DFT results

GGA-PBEsol gives a substitutional Mn impurity at the Fe site in Ca2LaFeO6 (No. 148) (1 in 4) (remark: not the ground state) a total spin magnetic moment of the cell of 11 μB and a maximum spin magnetic moment on a single atom of 2.309 μB.
LDA gives Cs8SeCl5Br2 (P2/m) (far pair) a total spin magnetic moment of the cell of 2 μB and a maximum spin magnetic moment on a single atom of 0.839 μB.
HISS gives neutral S on the vanadium site in VSnS4 (No. 14) (24-atom cell) a total spin magnetic moment of the cell of 2.941 μB and a maximum spin magnetic moment on a single atom of 1.691 μB.
vdW-DF2 gives a neutral interstitial H atom in CaCoS2O8 (No. 12) (36-atom cell) a total spin magnetic moment of the cell of 8 μB and a maximum spin magnetic moment on a single atom of 2.438 μB.
GGA-PBEsol predicts that a substitutional In impurity at the Mg site in MgAl2GeO6 (No. 15) (1 in 4) has a total spin magnetic moment of the cell of 0.926 μB and a maximum spin magnetic moment on a single atom of 0.268 μB.
r2SCAN+rVV10 gives the neutral Sr vacancy (site 1 of 3) in ordered Sr0.75Ca0.25FeO3 (No. 38) (40-atom cell) (remark: doubtful) a total spin magnetic moment of the cell of 30.65 μB.
r2SCAN+rVV10 gives a substitutional Si impurity at the Te site in wurtzite MgTe (No. 186) (1 in 18) a total spin magnetic moment of the cell of 2 μB and a maximum spin magnetic moment on a single atom of 0.746 μB.
HSEsol predicts that a substitutional Ti impurity at the Sc site in NiAs-type ScTe (1 in 18) has a total spin magnetic moment of the cell of 2.21 μB and a maximum spin magnetic moment on a single atom of 1.591 μB.